Calculated properties

Formula  Symmetry  Case  Theory  ²⁷Al quadrupolar coupling constant [MHz]  Voronoi spin population of the atom [electrons]
wurtzite AlN  P63mc  Si on Al's site next to a vacancy of N, charge -3, spin 1/2, about Cs symmetry, nucleus: Al with 4 N at 1.81 to 1.93 Å, 3.24 Å from the atom with the most spin, mean of 2 alike  r2SCAN on HSE06 geometries  -9.14  -0.001
corundum (aluminium oxide)  -  Y$_{Al}$-O$_{i}$, charge +1, spin 1/2, about C1 symmetry, nucleus: Al with 6 O at 1.77 to 1.96 Å, 1.79 Å from the atom with the most spin  PBEsol on HSE06 geometries  -10.1  -0.002